| Formula | Space group | System | Method | Remark | Result |
|---|---|---|---|---|---|
| Bi2Sb4Se3Te6 | - | free-standing 2D crystal, isotropic in-plane strain of +2% | PET-OMat-S+D3(BJ) (machine-learned potential) | - | energy relative to the unstrained structure 5.426 meV atom⁻¹; mean in-plane stress (σxx + σyy)/2 (negative in compression) 1.361 N/m |
| Hg3SeTe2 | I-4m2 | - | DFT-PBEsol | - | ρ_calc 7.919 g cm⁻³; mean nearest-neighbour (NN) spacing 2.752 Å; a-axis length 4.545 Å; average distance from the Hg site to its 4 nearest neighbors 2.771 Å |
| YPdC2 | Amm2 | - | RPBE | - | DOS near EF (about ±0.2 eV) 0.328 states/eV per atom; average electron speed at the Fermi level 3.553 10⁵ m/s |
| AuAlSe2 | - | free-standing 2D crystal, isotropic in-plane strain of +0.75% | rSCAN | doubtful | E_vac − E_CBM 4.72 eV |
| HfZrCoP | P21/m | - | DFT-PBE | - | a-axis length 5.229 Å; cell length b 3.619 Å; c lattice constant 7.383 Å; ρ_calc 9.088 g cm⁻³; mean nearest-neighbour (NN) spacing 2.481 Å; angle β between the conventional lattice vectors a and c 109.9 deg |
| SnSi3O8 | P3 | -3% (0001) biaxial strain | DFT-PBEsol | - | electron effective mass m* 0.73 m_e |
| Mn2SiMoO7 | Cm | - | PET-OMat-S (machine-learned potential) | without LO-TO splitting | highest optical phonon frequency at Γ 921 cm-1 |
| BaNi2GeAs | C2/m | +1% strain applied along the [010] axis | SevenNet-0 (machine-learned potential) | - | cell volume per atom 20.3 A^3/atom |
| CsTlTiF6 | P3m1 | -1% strain applied along the [11-20] axis | DFT-PBEsol | doubtful | reciprocal of the direction-averaged inverse hole effective mass 2.631 m_e |
| TeSnO4 | Cmmm | - | PBE0 | - | computed bandgap 2.14 eV |
| K2InGaSe4 | I-42m | - | DFT-PBEsol | without LO-TO splitting | highest optical phonon frequency at Γ 255 cm-1 |
| GeSb2Te4 | - | free-standing 2D crystal, isotropic in-plane strain of -1% | DFT-HSE06 | - | computed bandgap 0.59 eV |